Calculated properties

| Compound | Case | Functional | Remark | Zinc-67 quadrupolar coupling C_Q [MHz] |
|---|---|---|---|---|
| amorphous In-Ga-Zn oxide (In:Ga:Zn = 2:1:3) | Zn atom (bonded to 4 O; 3.90 Å from the defect) at two interstitial H from a split H2 (charge 0; as one H on metal and a hydroxyl; the metals nearest to either H are Zn at 1.7 Å, Zn at 1.8 Å, Zn at 2.2 Å, In at 2.6 Å and In at 2.8 Å) | HSE06 on r2SCAN geometries | such values missed their lab check; a learned potential made the glass | 24.6 |
| Ga-Zn-O in the amorphous phase (Ga:Zn at. ratio 1:5) | Zn atom (bonded to 4 O at 1.91 to 2.23 Å), defect-free, melt-quenched sample 4 | HSE06 on r2SCAN geometries | such values missed their lab check; a learned potential made the glass | 29.7 |